Simulation summary

We ran MACE-MPA-0 (machine-learned potential) on a neutral Cs vacancy in CsRbPtC<sub>2</sub> (P3m1, #156) (relative to the pure elements, supercell of 30 atoms) and found that its formation energy is 1.0 eV.
We ran DFT-HSE06 on AgIn<sub>4</sub>(110) surface (I4/m, #87) (4.9 Å thick film) and found that its computed bandgap is 0.0 eV.
When MoPd<sub>5</sub>(10-10) surface (P-62m, #189) (12.4 Å thick film) is calculated with DFT-r2SCAN, the computed bandgap is 0.0 eV.
We ran DFT (LDA) on neutral interstitial Pt in Y<sub>6</sub>PtIn<sub>2</sub> (P-62m, #189) (27-site supercell) and found that its average DOS within approximately ±0.4 eV of the Fermi level is 1.206 states/eV per atom.